First-principles data

Heusler Co<sub>2</sub>FeGe, double counting: fixed, bands: r2scan, kelvin: 600; r²SCAN+DMFT at 600 K with a fixed double counting; minimum of the magnetic-ion character at the VBM and at the CBM (DMFT, 0 if gapless or if the gap is set by a wide band): 0.00 %; mean long-time local moment on iron in dynamical mean-field theory: 2.56 μ_B
tetragonal KCuFeO<sub>2</sub>F<sub>2</sub> (space group P4/nmm, #129), double counting: following, kelvin: 600; PBEsol+DMFT at 600 K; minimum of the magnetic-ion character at the VBM and at the CBM (DMFT, 0 if gapless or if the gap is set by a wide band): 55 %
cubic Sm<sub>4</sub>Tc<sub>7</sub>Si<sub>6</sub> (space group Im-3m, #229); a learned potential, on a structure that the potential relaxed and DFT didn't; mean atomic volume of the structure optimised with a machine-learned potential and not with DFT: 17.00 Å^3/atom; E<sub>f</sub> (MLIP energy and geometry, not DFT-relaxed): -0.383 eV atom⁻¹; MLIP energy above competing phases (MLIP-relaxed structure, no DFT relaxation): 223 meV/atom
cubic PdIn (space group P2<sub>1</sub>3, #198); PBEsol; mean atomic volume: 18 Å^3/atom